Task: estimate the DFT (r2SCAN) result for HfCu2SeS2 (C2/m, monoclinic).
Answer: DOS-weighted average of E − E_VBM over occupied S 3p states -4.24 eV

Q: What does r²SCAN+rVV10 give for KVS2 (potassium vanadium sulfide) (C2/c, monoclinic)?
A: The net magnetic moment μ is 0.00 μ_B/atom.

Q: What does DFT (r2SCAN) give for ScHf2Ir4Zn intermetallic (R-3m, rhombohedral)?
A: The calculated density is 15.8 g/cm³.

Task: estimate the GW (G0W0@r²SCAN) result for CuScSe2 (copper scandium selenide) (C2/m, monoclinic).
Answer: calculated energy band gap 1.56 eV